Calculated properties

| Compound | Symmetry | Case | Functional | Result |
|---|---|---|---|---|
| trigonal Zr2SSeTe2 | P3m1 | biaxial ε∥ = -2%, (0001) plane | r2SCAN+rVV10 | density of states within about 0.2 eV of the Fermi energy 0.194 states/eV per atom; energy difference ΔE with respect to the unstrained lattice 7.926 meV per atom; average in-plane stress (tensile positive) -2.312 GPa |
| B2 AlRu | Pm-3m | biaxial ε∥ = +1%, (110) plane | DFT-HSE06 | density of states within about 0.2 eV of the Fermi energy 0.641 states/eV per atom; Fermi velocity averaged over the Fermi surface 6.602 10⁵ m/s |